Computed values

Crystal, Space group, Case, Method, Remark, Result
Mg3Ru2PtSn3, P-62m, -, GGA-PBEsol, -, G_VRH 52.12 GPa; Hill-averaged Young's modulus 136.3 GPa; elastic constant C11 212.0 GPa; elastic constant C12 85.88 GPa; elastic constant C13 81.81 GPa; elastic constant C33 153.9 GPa
monoclinic Mg2La3In, C2/m, "thallium substitutional on indium (TlIn), 1 in 4", SCAN+rVV10, -, electronic DOS in a window of about ±0.4 eV centered on the Fermi energy 0.920 states/eV per atom
hexagonal Hf6CuTe2, P-62m, -, GGA-PBEsol, -, volume 20.1 Å^3/atom
trigonal GeGaSbSe, P3m1, "2D slab, 1 layer", rVV10, doubtful, conduction band minimum below the vacuum level 4.61 eV
trigonal NbSi2, P3112, "neutral niobium-on-silicon antisite (NbSi), 27-atom cell, Si-rich", GGA-PBEsol, -, formation energy 4.30 eV
LaRuIn4, -, "(001) slab, about 15 Å thick (on the ordered crystal's own axes), with Al for the outermost In", r²SCAN, -, E_vac − E_F 3.26 eV
RbKCaH4, I4mm, -, HSE, -, enthalpy of formation -0.36 eV/atom
Au6Ag5Sn, -, "(010) film, about 9 Å thick ({11-20} on the underlying hexagonal axes), with Pd for the outermost Ag", rMS-RPBEl, doubtful, electronic DOS in a window of about ±0.2 eV centered on the Fermi energy 0.363 states/eV per atom
Ni2In5Au3Ag2, Imm2, -, PET-OMat-S (machine-learned potential), -, highest zone-center phonon frequency of the computed cell 188.1 cm-1
tetragonal Ti2TaNbAl10Hg2, P4mm, middle pair, HISS+SOC, -, electronic DOS in a window of about ±0.4 eV centered on the Fermi energy 0.376 states/eV per atom
MgPt5Ag2, I4/mmm, "(100) surface, 5.9 Å film", r²SCAN+SOC, -, E_vac − E_F 4.96 eV
(110)-oriented cubic TiIrZnGa surface, F-43m, 10.8 Å film, r²SCAN+SOC, -, E_vac − E_F 4.50 eV
(001)-oriented trirutile-type NiTa2O6 surface, -, 13.5 Å film, HSE, -, ionization potential (IP) 8.20 eV
cubic MgRuNiAl, F-43m, "neutral magnesium-on-nickel antisite (MgNi), 32-atom cell", HSEsol, -, electronic DOS in a window of about ±0.4 eV centered on the Fermi energy 0.254 states/eV per atom
monoclinic Ga2Al2AsSb3, Cm, -, GGA-PBEsol, -, orientationally averaged effective hole mass (harmonic average) 0.104 m0; G_VRH 32.22 GPa; Hill-averaged Young's modulus 81.27 GPa; Poisson's ratio from the Hill-averaged bulk and shear moduli 0.261; empirically estimated Vickers hardness 4.865 GPa
Ge3Si5, P-4m2, "neutral Si vacancy (next to 4 Si), 32-atom cell, Ge-rich", r²SCAN, -, formation energy 3.75 eV
tetragonal Sc5InAl2, I4/mcm, "neutral scandium-site vacancy (VSc) (12-fold site), 32-atom cell, from the pure elements", GGA-PBEsol, -, formation energy 2.08 eV
trigonal Cd2HgSeTe2, P3m1, "zinc substitutional on mercury (ZnHg) (next to 4 Te), 12.5% Zn", HSE, -, calculated widest gap in the density of states around E_F 0.453 eV; calculated HOMO-LUMO gap 0.453 eV
orthorhombic SrMgIn3, F222, -, BLYP, -, electronic DOS in a window of about ±0.4 eV centered on the Fermi energy 0.355 states/eV per atom
orthorhombic Co2Te2ClBr, Pmm2, -, HISS, -, magnetic moment 0.10 μB/atom
Pb2Sn2S3Se, R-3m, "Tl substituting for Pb, 1 in 8", GGA-PBEsol, -, calculated HOMO-LUMO gap 0.000 eV
rhombohedral La3LuO6, R-3, "nitrogen substitutional on oxygen (NO) (site 1 of 2), 1 in 24", SCAN+rVV10, -, calculated HOMO-LUMO gap 1.310 eV
trigonal Ti3Cr3CN5, P3m1, "phosphorus substitutional on nitrogen (PN) (site 1 of 5), 1 in 20", GGA-PBEsol, not the ground state, electronic DOS in a window of about ±0.4 eV centered on the Fermi energy 0.625 states/eV per atom; highest spin magnetic moment among all atomic sites 2.110 μB
(10-11)-oriented rhombohedral Mn3Ga4 surface, R-3m, 10.6 Å film, r²SCAN+rVV10, -, magnetic moment 1.46 μB/atom
orthorhombic MgLu3Rh3Cu2, Amm2, -, PET-OMAD-S (machine-learned potential), -, G_VRH 35.35 GPa; Hill-averaged Young's modulus 95.80 GPa; highest zone-center phonon frequency of the computed cell 296.1 cm-1; Poisson's ratio from the Hill-averaged bulk and shear moduli 0.355; longitudinal sound velocity v_l (polycrystalline) 3.892 km s⁻¹; shear sound speed (polycrystalline) 1.845 km s⁻¹
K4Ta3NbO12, Im-3m, "neutral O vacancy (next to 1 Nb and 1 Ta), 40-atom cell", GGA-PBEsol, "doubtful: the moment doesn't fit the electron count, so bands are partly filled on this k-mesh", total spin magnetic moment of the cell 0.869 μB; highest spin magnetic moment among all atomic sites 0.089 μB
(110)-oriented monoclinic Rh7In3 surface, C2/m, 7.7 Å film, PET-OMat-S (machine-learned potential), -, surface energy per unit area 1.67 J/m^2
YRuAl11, C2/m, "Lu substituting for Y, 1 in 4", PET-MAD-S 1.6 (machine-learned potential), -, substitution energy 0.41 eV
(001)-oriented tetragonal Zr2N surface, I41/amd, 7.1 Å film, r²SCAN+SOC, -, surface energy per unit area 1.80 J/m^2
tetragonal Nb7Au, P4/mmm, "neutral gold-site vacancy (VAu), 32-atom cell", HSE, -, electronic DOS in a window of about ±0.4 eV centered on the Fermi energy 0.772 states/eV per atom
tetragonal Li2RaSiS4, I-42m, "neutral sulfur-on-silicon antisite (SSi), 32-atom cell, from the pure elements", r²SCAN, -, formation energy 5.23 eV
trigonal Pt2Al3, P-3m1, "cobalt substitutional on aluminum (CoAl) (6-fold site), 1 in 18", HISS, -, electronic DOS in a window of about ±0.4 eV centered on the Fermi energy 0.176 states/eV per atom; spin polarisation of the electronic states near the Fermi level -2.77 %; total spin magnetic moment of the cell 2.428 μB; highest spin magnetic moment among all atomic sites 2.203 μB